Calculations on FeNiB [Ima2] (at 16 GPa) with DFT-PBEsol yield a largest B–ligand distance in the first coordination shell of 2.108 Å and a volumetric strain of -5.312 %.
Calculations on monoclinic Ti4B3C [Pm, monoclinic] (under biaxial strain of +0.8% in the (001) plane) with DFT-PBE yield a largest B–ligand distance in the first coordination shell of 1.789 Å and an out-of-plane strain normal to (001) of -0.388 %.
With rev-vdW-DF2, we obtain for orthorhombic Al3B5N8 [Pmm2, orthorhombic] a largest B–ligand distance in the first coordination shell of 1.611 Å.
Calculations on monoclinic GaAl2B3N6 [Cm, monoclinic] (uniaxial [010] strain of +0.75%) with PBE+D3(BJ) yield a largest B–ligand distance in the first coordination shell of 1.563 Å and an average transverse strain of -0.082 %.
Calculations on orthorhombic GaB7N4P4 [Pmm2, orthorhombic] (pressurized to 2 GPa) with PBE+D3(BJ) yield a largest B–ligand distance in the first coordination shell of 1.773 Å and a volumetric strain of -5.542 %.
Calculations on InB7N8 [Cmm2] with rev-vdW-DF2 yield a largest B–ligand distance in the first coordination shell of 1.540 Å.
With DFT-PBEsol, we obtain for orthorhombic CoB [Pnma, orthorhombic] a largest B–ligand distance in the first coordination shell of 2.127 Å.
With DFT-PBEsol, we obtain for W2CoB2 [Immm] (+1% uniaxial strain along [100]) a largest B–ligand distance in the first coordination shell of 2.072 Å and an average transverse strain of -0.297 %.
Calculations on FeB-type TiB with DFT-PBE yield a largest B–ligand distance in the first coordination shell of 1.811 Å.
With DFT-PBEsol, we obtain for orthorhombic CoNiB [Fmmm, orthorhombic] (pressurized to 8 GPa) a largest B–ligand distance in the first coordination shell of 2.094 Å and a volumetric strain of -2.588 %.
With DFT-PBEsol, we obtain for ferruccite (NaBF4) a largest B–ligand distance in the first coordination shell of 1.408 Å.
With DFT-r2SCAN, we obtain for orthorhombic V3B4 [Immm, orthorhombic] (under biaxial strain of +1% in the (010) plane) a largest B–ligand distance in the first coordination shell of 1.771 Å and an out-of-plane strain normal to (010) of -0.546 %.
With PBE+D3(BJ), we obtain for orthorhombic AlB3N4 [Pmm2, orthorhombic] (pressurized to 1 GPa) a largest B–ligand distance in the first coordination shell of 1.578 Å and a volumetric strain of -3.193 %.
With DFT-r2SCAN, we obtain for orthorhombic In2BSb3 [Imm2, orthorhombic] (uniaxial [001] strain of +1.2%) a largest B–ligand distance in the first coordination shell of 2.460 Å and an average transverse strain of -0.376 %.
With DFT-PBEsol, we obtain for orthorhombic Ni4B3 [Pnma, orthorhombic] a largest B–ligand distance in the first coordination shell of 2.378 Å.
With PBE+D3(BJ), we obtain for AlB7N8 [Pmm2] (at 2 GPa) a largest B–ligand distance in the first coordination shell of 1.508 Å and a volumetric strain of -5.429 %.